Calculations on LaCoPoO6 [P312] (+4.5% biaxial strain in the (0001) plane, other dimensions held) with DFT (PBEsol) (remark: doubtful) yield a direction-averaged optical dielectric constant of 11.19 and a static refractive index n(0) averaged over directions of 3.345.
With DFT (PBEsol), we obtain for rhombohedral TiIn2ZnO6 [R3, No. 146] a direction-averaged optical dielectric constant of 5.418, a static refractive index n(0) averaged over directions of 2.328 and an extraordinary minus ordinary refractive index of -0.131.
Calculations on orthorhombic Be2Cd2S3Se [Amm2, No. 38] with DFT (r2SCAN) yield a direction-averaged optical dielectric constant of 5.555 and a static refractive index n(0) averaged over directions of 2.357.
Calculations on tetragonal ordered Mg0.5Zn0.5Te [P-4m2, No. 115] ((001)-plane biaxial strain: -2.25%) with BLYP yield a direction-averaged optical dielectric constant of 6.856, a static refractive index n(0) averaged over directions of 2.619 and an extraordinary minus ordinary refractive index of -0.031.
With r2SCAN+D4, we obtain for triclinic BiHgRbBr3Cl3 [P1, No. 1] a direction-averaged optical dielectric constant of 3.232 and a static refractive index n(0) averaged over directions of 1.798.
Calculations on tetragonal Cu4Lu4O4SSe3 [P4mm, No. 99] with DFT (PBEsol) (remark: doubtful) yield a direction-averaged optical dielectric constant of 8.280, a directionally averaged lattice thermal conductivity κ_L at 300 K of 1.983 W m-1 K-1, a basal-plane (⊥ c) lattice thermal conductivity at T = 300 K of 2.632 W m-1 K-1, a c-axis κ_lat at 300 K of 0.685 W m-1 K-1, an average lattice thermal conductivity of the isotopically pure crystal at 300 K of 1.992 W m-1 K-1 and a static refractive index n(0) averaged over directions of 2.878.
Calculations on CaInAlCl4F2 [C2] with DFT (PBEsol) yield a direction-averaged optical dielectric constant of 3.019 and a static refractive index n(0) averaged over directions of 1.738.
With DFT (PBEsol), we obtain for cubic ZnPtTaLi [F-43m, No. 216] (remark: doubtful) a direction-averaged optical dielectric constant of 21.57 and a static refractive index n(0) averaged over directions of 4.645.
Calculations on monoclinic NbTaIn2O8 [P2, No. 3] with DFT (r2SCAN) yield a direction-averaged optical dielectric constant of 4.664 and a static refractive index n(0) averaged over directions of 2.159.
Calculations on BaLaNO [Cm] with r2SCAN+D3(BJ) (remark: doubtful) yield a direction-averaged optical dielectric constant of 5.910 and a static refractive index n(0) averaged over directions of 2.431.
With DFT (PBEsol), we obtain for tetragonal AlAgSiSe4 [I-4, No. 82] a direction-averaged optical dielectric constant of 7.586, a static refractive index n(0) averaged over directions of 2.754 and an extraordinary minus ordinary refractive index of -0.038.
Calculations on CsPbSbBr6 [P312] with PBEsol+D3(BJ) yield a direction-averaged optical dielectric constant of 3.599, a static refractive index n(0) averaged over directions of 1.897 and an extraordinary minus ordinary refractive index of -0.250.
With r2SCAN+D3(BJ), we obtain for rhombohedral Sr4OSe3 [R-3m, No. 166] (remark: doubtful: differences from other cells or methods may come from unequal k-meshes, smearings or other settings) a direction-averaged optical dielectric constant of 4.637.
Calculations on rhombohedral Y4Sr3O9 [R3, No. 146] with GAM yield a direction-averaged optical dielectric constant of 3.814, a static refractive index n(0) averaged over directions of 1.953 and an extraordinary minus ordinary refractive index of 0.016.
Calculations on cubic copper(I) arsenide [Pm-3m, No. 221] with DFT (PBEsol) (remark: doubtful) yield a direction-averaged optical dielectric constant of 8.471 and a static refractive index n(0) averaged over directions of 2.910.
With DFT (r2SCAN), we obtain for monoclinic Si5GeS12 [C2, No. 5] a direction-averaged optical dielectric constant of 4.073 and a static refractive index n(0) averaged over directions of 2.018.
With DFT (PBEsol), we obtain for orthorhombic MoLaN3 [Pmc21, No. 26] (uniaxial [010] strain of +1.6%, laterally clamped) (remark: doubtful) a direction-averaged optical dielectric constant of 14.59 and a static refractive index n(0) averaged over directions of 3.820.
With DFT (LDA), we obtain for C [Fd-3m] (+3% biaxial strain in the (110) plane, other dimensions held) a direction-averaged optical dielectric constant of 5.912 and a static refractive index n(0) averaged over directions of 2.432. As measured, unstrained C (diamond, Fd-3m) has an electronic permittivity of 5.5 and a refractive index of 2.4 (optical).
Calculations on monoclinic MgNaRbO2 [C2/c, No. 15] (P = 5 GPa) with r2SCAN+D3(BJ) yield a direction-averaged optical dielectric constant of 2.849 and a static refractive index n(0) averaged over directions of 1.688.
With EV93, we obtain for orthorhombic In2NaCl3 [Immm, No. 71] a direction-averaged optical dielectric constant of 4.260 and a static refractive index n(0) averaged over directions of 2.064.
Calculations on trigonal magnesium monoxide [P3m1, No. 156] (+2.4% shear, axes [1-100] and [11-20]) with r2SCAN+D4 yield a direction-averaged optical dielectric constant of 2.832 and a static refractive index n(0) averaged over directions of 1.683. Experimentally, unstrained MgO (periclase, Fm-3m) has a refractive index of 1.74 (visible light). Experimentally, unstrained MgO (phase not stated) has an electronic permittivity of 2.95 (square of refractive index, labelled sodium D line).
Calculations on In2STe2 [Cc] with r2SCAN+D4 yield a direction-averaged optical dielectric constant of 7.086 and a static refractive index n(0) averaged over directions of 2.662.
With DFT (PBEsol), we obtain for triclinic TlPS2Se2 [P1, No. 1] (remark: doubtful) a direction-averaged optical dielectric constant of 9.254 and a static refractive index n(0) averaged over directions of 3.042.
Calculations on rhombohedral GaCuC4P3N [R3m, No. 160] with DFT (r2SCAN) yield a direction-averaged optical dielectric constant of 3.284, a static refractive index n(0) averaged over directions of 1.812 and an extraordinary minus ordinary refractive index of -0.237.
With DFT (PBEsol), we obtain for monoclinic Mg3Ge2CN6 [C2/m, No. 12] (remark: doubtful: it relaxed to a cell whose proportions differ from the given one's by over 8%) a direction-averaged optical dielectric constant of 5.553 and a static refractive index n(0) averaged over directions of 2.357.
Calculations on Ag4Cl3Br [I-42m] (-0.75% uniaxial strain along [001]) with DFT (PBEsol) (remark: doubtful) yield a direction-averaged optical dielectric constant of 4.418 and a static refractive index n(0) averaged over directions of 2.102.
With DFT (r2SCAN), we obtain for cubic Ti2MgSrO6 [Fm-3m, No. 225] a direction-averaged optical dielectric constant of 5.615, a static refractive index n(0) averaged over directions of 2.370 and an extraordinary minus ordinary refractive index of 0.000.
Calculations on monoclinic Pb2HgI2Cl2 [Cm, No. 8] with DFT (r2SCAN) yield a direction-averaged optical dielectric constant of 4.797 and a static refractive index n(0) averaged over directions of 2.190.
Calculations on orthorhombic Cd2BeSeTe2 [Imm2, No. 44] with DFT (PBEsol) (remark: doubtful) yield a direction-averaged optical dielectric constant of 8.292 and a static refractive index n(0) averaged over directions of 2.880.
Calculations on orthorhombic Pb3SrSe4 [Cmmm, No. 65] with DFT (r2SCAN) (remark: doubtful) yield a direction-averaged optical dielectric constant of 11.57 and a static refractive index n(0) averaged over directions of 3.401.
With DFT (PBEsol), we obtain for MgZnHfO4 [Cm] a direction-averaged optical dielectric constant of 3.820 and a static refractive index n(0) averaged over directions of 1.954.
Calculations on Cs2CaI4 [I4/mmm] with r2SCAN+D3(BJ) yield a direction-averaged optical dielectric constant of 2.989, a static refractive index n(0) averaged over directions of 1.729 and an extraordinary minus ordinary refractive index of -0.008.